With r2SCAN+rVV10 shifted to the HSE06 gap, we obtain for Cs2Tl3Cl5 (C2/m) an onset of direct absorption at 1 per μm of 3.77 eV, a computed onset above band gap of 0.04 eV, an onset of direct absorption at 10 per μm of 4.64 eV, a direct absorption at 589 nm of 0.00 per μm and an efficiency of an ideal solar cell 0.5 μm thick by direct absorption of 0.3 %.

Calculations on ScPd₁₂Sn₃ (P4/mmm, no. 123) with r2SCAN meta-GGA yield a colour CIELAB (L*) of 84, a colour CIELAB (a*) of -2, a colour CIELAB (b*) of 3 and a colour CIELAB (C*) of 3.

With r2SCAN+rVV10, we obtain for Sb-121 Mossbauer data on La₄SiSb₂ (I-42d, no. 122) an isomer shift against InSb (Sb) of 1.23 mm/s, a quadrupole coupling (Sb) of 2.81 mm/s, a field gradient Vzz (Sb) of 6.40 ×10²¹ V/m² and a field gradient's asymmetry (Sb) of 0.98.

With HSE06 hybrid DFT, we obtain for SmTbEr₂N₄ (P2/m, no. 10) (remark: 4f levels left out) a computed band gap of 0.79 eV.